Within B3LYP, TiPtS₂Se₂ [P3̄m1] (-1.5% isotropic strain within the (112̄0) plane) is found to have a calculated band gap of 0.55 eV.
Within r2SCAN, Cu₄In₂SnSb [Pm] is found to have a calculated band gap of 0.00 eV.
CoFe₅ [Amm2] (under uniaxial strain of +2.4% in the [100] direction, other dimensions fixed) was studied in HSE06, where its calculated band gap equals 0.00 eV.
La₂SnBr₂ [R3̄m] (-1% isotropic strain within the (0001) plane) was studied in HSE06+D3, where its calculated band gap equals 0.45 eV.
Within LDA, C₆H₄ClN₃ [P1̄] is found to have a calculated band gap of 2.72 eV.
Within HSE06, plutonium(III) oxysulfide [P3̄m1] (under uniaxial strain of +0.8% in the [0001] direction) is found to have a calculated band gap of 0.77 eV.
Cs₂TaOBr₅ [I4mm] (at 4.5 GPa) was studied in HSE06, where its calculated band gap equals 2.72 eV.
Within r2SCAN-L, WCo₅Pd₂ [Fmmm] is found to have a calculated band gap of 0.00 eV.
VRu2Ga [P4/mmm] was studied in BLYP, where its calculated band gap equals 0.00 eV.
Within HSE06, HgGeTe [Pmn2₁] (fixed HgGeSe cell) is found to have a calculated band gap of 0.00 eV.
Within M05, Sr₅Se₂S₂Te [Immm] is found to have a calculated band gap of 3.99 eV.
Within HSE03, HgCd₂S₂Te [P3m1] is found to have a calculated band gap of 0.00 eV.
Within DD-r2SCANH, lanthanum tantalate [Pbca] (-1.2% isotropic strain within the (001) plane) is found to have a calculated band gap of 4.93 eV.
Pd₃Al [I4/mmm] was studied in HSE06, where its calculated band gap equals 0.00 eV.
Within HISS, Na2VS2F [C2/m] (remark: doubtful) is found to have a calculated band gap of 2.48 eV.
HgPbSe [P4/nmm] was studied in LDA, where its calculated band gap equals 0.00 eV.